| compound | system | method | remark | ²⁹Si Fermi contact term [MHz] | anisotropic HF interaction constant b for ²⁹Si (defined by A∥ = a + 2b) [MHz] |
|---|---|---|---|---|---|
| diamond cubic silicon | platinum-carbon pair (Pt_Si–C_i), charge +1, spin 1/2, about Cs symmetry, nucleus: Si with 4 Si at 2.34 to 2.37 Å, 3.43 Å from the atom with the most spin, mean of 2 alike | HSE06 hybrid DFT | the isotropic part lacks core polarization | -22.2 | -3.62 |
| 4H-silicon carbide | boron-for-carbon substitution, 4H polytype, charge +1, spin 1, on the quasi-cubic site of C, about Cs symmetry, nucleus: Si with 3 C at 1.88 to 1.89 Å and 1 B at 1.93 Å, 1.93 Å from the atom with the most spin | DD-PBE0 on HSE06 geometries | the ground state is unsure; the isotropic part lacks core polarization | 15.8 | 0.33 |